Computed values

crystal, space group, functional, remark, formation energy [eV per atom]
Ti3VSi4, Pmmm, RPBE, doubtful: it includes the strain energy of another functional's geometry, -0.4